| Crystal | Symmetry | System | Functional | Remark | Result |
|---|---|---|---|---|---|
| heavily niobium-doped ZnO (P63mc, 6.25% of the zinc replaced, 2.6×10²¹ dopant atoms/cm³) | - | periodically repeated neutral dopants, lattice constants fixed at the undoped r2SCAN values, no SOC | r2SCAN | not checked against measurements | mean energy of the lowest majority-spin Nb d level in the conduction band (above the valence band edge) 2.54 eV; bottom of the lowest majority-spin Nb d level in the conduction band (above the valence band edge) 2.42 eV; top of the lowest majority-spin Nb d level in the conduction band (above the valence band edge) 2.65 eV; filling of the lowest majority-spin Nb d level in the conduction band 100 %; share on Nb of the lowest majority-spin Nb d level in the conduction band 77 % |
| Ruddlesden-Popper Ba2ZrO4 | I4/mmm | - | r2SCAN+rVV10 with PBEsol's Born charges and ε∞ | functionals give different space groups | static dielectric constant (at 0 K) 33.6 |
| monoclinic ZrO2 | #14 | Au replacing Zr (Au_Zr), most favourable atomic arrangement for each defect charge | r2SCAN | not checked against measurements | transition level above valence band (+1/-1) 0.82 eV; pressure coefficient of the transition level's height above the valence band (+1/-1) 9 meV/GPa; pressure coefficient of the transition level's depth below the conduction band (+1/-1) -8 meV/GPa |
| fragmentation of adsorbed Al(C2H5)3 into Al(C2H5)2 and C2H5 adspecies on Al-terminated Al3Ti(110) | - | - | r2SCAN+rVV10//rev-vdW-DF2 | the same calculation in rev-vdW-DF2 missed its lab check; it probably has a faster way to split; no saddle, as the path falls straight to the products; a reactant or product has no intact minimum; further bonds break past the saddle | energy of the proposed path's top relative to the gas-phase reactant -1.21 eV |
| rutile SnO2 | #136 | Cu interstitial (Cu_i) | r2SCAN with HSE06 band edges | a lower state may be missing; such peaks were too low in GaN | emission peak if radiative (hole capture at charge +1) 1.35 eV |
| bare TiN (100) substrate | - | surface Ti atom (bonded to 5 N, and to F of the adsorbate; 0.1 Å below the adsorbate-free surface's top heavy atom; one of 4 alike) beside intact adsorbed SiF4, surface coverage 0.86 nm⁻² | r2SCAN ΔSCF on r2SCAN+rVV10 geometries | its lab check passed, but had no case like this; its calibration, in a metal, may not carry over | core-level Ti 2p3/2 binding energy (from the Fermi level, calibrated to one measured line) 454.80 eV |
| the Σ25 (534)[11-2] symmetric tilt grain boundary in bcc Mo | - | - | RPBE | the same calculation in r2SCAN missed its lab check | grain boundary energy 1.726 J/m² |
| HNMe2 adsorbed on GaN(0001), with OH on three in four of the top Ga atoms and H2O on the rest | - | coverage 0.95 per nm², reacted: C2H8N (with H from the surface, unbound) | HSE06-D3//r2SCAN+rVV10 | not checked against measurements; the slab has an unscreened polarization field; the surface is metastable, as it has a lower form; other products may be lower | reactive adsorption energy from the gas (negative if exothermic) -1.18 eV |